Computed values

With scalar-relativistic LDA, we obtain for a pair of neutral F and Pb atoms in vacuum (lowest electronic state found, head-on collision, by centre-of-mass energy) (remark: not checked against measurements; lacks spin-orbit coupling, which matters here) a r_min at 1 eV of 1.511 Å, a r_min at 3 eV of 1.467 Å, a r_min at 10 eV of 1.361 Å, a r_min at 30 eV of 1.202 Å and a r_min at 100 eV of 0.971 Å.
With r²SCAN, we obtain for an O atom (bonded to 3 In and 1 Zn; 3.14 Å from the defect) at interstitial H (charge -1; as a hydroxyl; nearest metals In at 2.5 Å, In at 2.6 Å, In at 2.8 Å, In at 2.8 Å and Zn at 3.4 Å) in amorphous In-Ga-Zn oxide (In:Ga:Zn = 10:1:1) (remark: not checked against measurements; a learned potential made the glass; it may ionize in a larger cell; metals trap two of the electrons, and in HSE06 such forms are almost never as stable as charge +1; without the cell's charged background, about 0.2 eV higher per unit of positive charge; with the core hole its sign may differ) an O 1s BE shift (initial state only) vs. mean O BE of the defect-free film of 0.56 eV and an initial-state O 1s core-level binding energy shift relative to the same atom in the defect-free structure of 0.03 eV.
Calculations on the reaction Ge2H6 → GeH3* + GeH3* (opening one of the surface's Si-O bonds) on dried amorphous SiO2, with strained, exposed Si and 1.4 free OH per nm² (1.45 nm² cell) with r²SCAN+rVV10 (remark: this method missed its lab check on barriers; one patch of a glass that a learned potential made; the slab has a lower form) yield an activation barrier from the adsorbed state of 1.28 eV and a saddle-point energy relative to the isolated reactants of 0.76 eV.
Calculations on a complex of one oxygen vacancy and 2 additional fluorine atoms near the boundary between an amorphous Al2O3 film and bixbyite-phase In2O3(001) (1.9 Å into the amorphous Al2O3 from interface 1) with r²SCAN (remark: one site in one model; includes a wider rearrangement of the stack; a lower structure may be missing; not checked against measurements) yield a passivation reaction energy with respect to F2 molecules, with the Fermi level at midgap of bixbyite In2O3 (negative = exothermic) of -5.14 eV and a passivation reaction energy (negative if exothermic) from 2 HF, releasing H2 (Fermi level at mid-gap of bixbyite In2O3) of 0.49 eV.